With hybrid DFT (HSE06), we obtain for an adatom of In on free-standing monolayer 2H-MoTe2 (remark: a charge is only barely stable) a most stable charge with Fermi level in mid gap of 1 e, a highest stable charge of 1 e and a lowest stable charge of -1 e.

With r²SCAN+rVV10, we obtain for an adatom of Ni on free-standing monolayer 1T-HfSe2 a most stable charge with Fermi level in mid gap of 0.00 e.

Calculations on interstitial tungsten within the layer of free-standing single-layer 2H-WSe2 with hybrid DFT (HSE06) yield a most stable charge with Fermi level in mid gap of 0.00 e, a highest stable charge of 1 e and a lowest stable charge of -1 e.

With rev-vdW-DF2, we obtain for an adatom of Cl on free-standing monolayer 1T-ZrSe2 a most stable charge with Fermi level in mid gap of -1 e.